free-standing ZrO2 slab (parent phase: polar orthorhombic Pca21, orientation: (011), cation layers: 8), polar along c, each face with 1 NH in place of 1 O per 38 Å² surface cell, polarity labels refer to the as-cut slab / LDA on r2SCAN+rVV10 geometries (remark: not checked against measurements) / energy of the parent bulk crystal relative to the bulk monoclinic (P21/c) phase 40.1 meV per cation
substrate-free HfO2 film 2 cation layers thick, cut parallel to the (001) plane of the tetragonal P42/nmc crystal, Miller indices referred to a 3.6 × 3.6 × 5.2 Å cell, clean surface, symmetry-constrained / PBEsol on r2SCAN+rVV10 geometries (remark: not checked against measurements) / energy of the parent bulk crystal relative to the bulk monoclinic (P21/c) phase 134.8 meV per cation
substrate-free Hf0.5Zr0.5O2 film 8 cation layers thick, cut parallel to the (112) plane of the tetragonal P42/nmc crystal, (hkl) in the 3.6 × 3.6 × 5.2 Å cell setting, Hf/Zr ordered in alternate planes, 1×2 in-plane supercell, no adsorbates / PBEsol on r2SCAN+rVV10 geometries (remark: not checked against measurements) / energy of the parent bulk crystal relative to the bulk monoclinic (P21/c) phase 106.6 meV per cation